DFT-LDA gives MoW2 intermetallic (No. 67) (keeping the TaW2 lattice) an average DOS within approximately ±0.2 eV of the Fermi level of 0.560 states/eV per atom.

hybrid DFT (HSE06) gives Hf2Se (P63/mmc) an average DOS within approximately ±0.2 eV of the Fermi level of 0.316 states/eV per atom.

hybrid DFT (HSE06) gives MgAg3 intermetallic (No. 194) an average DOS within approximately ±0.2 eV of the Fermi level of 0.192 states/eV per atom.

rVV10 predicts that 2H-niobium diselenide (No. 194) ((0001) plane strained biaxially by +4.5%) has an average DOS within approximately ±0.2 eV of the Fermi level of 1.140 states/eV per atom, a total energy per atom referenced to zero strain of 45.75 meV atom⁻¹ and an average in-plane normal stress (+ tensile, − compressive) of 6.500 GPa.

optPBE-vdW gives LaZrAu2Ge2 (P-3m1) an average DOS within approximately ±0.2 eV of the Fermi level of 0.628 states/eV per atom.

LAK predicts that Ag2Pt3Zn intermetallic (No. 123) has an average DOS within approximately ±0.2 eV of the Fermi level of 0.339 states/eV per atom.

DFT (PBEsol) gives LaPdCuZn (R3m) (-2.4% biaxial strain in the (11-20) plane) an average DOS within approximately ±0.2 eV of the Fermi level of 0.572 states/eV per atom, a Fermi velocity averaged over the Fermi surface of 4.945 10⁵ m/s and an average in-plane normal stress (+ tensile, − compressive) of -3.364 GPa.

OFR2 predicts that LaNi2Ag3 intermetallic (No. 191) has an average DOS within approximately ±0.2 eV of the Fermi level of 0.377 states/eV per atom.